Computed values

Task: estimate the GGA-PBEsol result for Pd3Cu4 (R-3).
Answer: formation energy from the elements -0.11 eV/atom

Q: What does GGA-PBEsol give for Sr3PtAlIn2Sn2 (Amm2)?
A: The formation energy from the elements is -0.63 eV/atom.

Task: estimate the GAM result for LiCdBO3 (P-1) (remark: doubtful: it includes the strain energy of another functional's geometry).
Answer: formation energy from the elements -1.73 eV/atom

Q: What does DFT-LDA give for VW3 (Fm-3m)?
A: The formation energy from the elements is -0.09 eV/atom.

Task: estimate the OFR2 result for Cs<sub>2</sub>CaSe<sub>2</sub> (Ibam) (remark: doubtful: it includes the strain energy of another functional's geometry).
Answer: formation energy from the elements -1.51 eV/atom

Q: What does GGA-PBEsol give for MgCdSn<sub>8</sub>Te<sub>10</sub> (P4/m)?
A: The formation energy from the elements is -0.33 eV/atom.

Task: estimate the r2SCAN+SOC result for TiPt<sub>7</sub> (I4/mmm) (remark: doubtful: it includes the strain energy of another functional's geometry).
Answer: formation energy from the elements -0.48 eV/atom

Q: What does r2SCAN meta-GGA give for TaW2S4Se2 (Cm) (remark: doubtful: it includes the strain energy of another functional's geometry)?
A: The formation energy from the elements is -0.91 eV/atom.